First-principles data

| Compound | Case | Method | Remark | log10 of the reactive sticking coefficient at 300 °C, neglecting site blocking by the layer |
|---|---|---|---|---|
| dissociation of adsorbed CH3OH into adsorbed CH2OH and H on F-precovered Mo(110) (10.7 F atoms per nm²) | in-plane cell area 1.12 nm² | harmonic transition-state theory on optB88-vdW//rev-vdW-DF2 | the same calculation in rev-vdW-DF2 missed its lab check on clean surfaces' barriers; the layer has a lower arrangement that the search missed; the barrier may be too high, as the path starts above the reactants' lowest state; counts from the reactant's rearranged layer; the top may be too high, as its layer is in a higher form than the reactant's; any barrier to entering the layer is left out | -5.3 |